{"formula": "CH3NHCH2CH2N(CH3)CH3 adsorbed on the (111) facet of CoSi2 with Si as the terminating layer", "xc": "rev-vdW-DF2", "remark": "this method missed its lab check on binding energies", "Gibbs adsorption energy within the harmonic approximation at 200 °C and 10 Pa [eV]": -0.16, "Gibbs adsorption energy within the harmonic approximation at 300 °C and 10 Pa [eV]": 0.15, "Gibbs adsorption energy within the harmonic approximation at 400 °C and 10 Pa [eV]": 0.47}
{"formula": "the reaction PO* → O* + P* on Ir(111)", "xc": "rev-vdW-DF2", "remark": "this method missed its lab check", "forward barrier Ea,fwd, referenced to the adsorbed reactant [eV]": 1.45}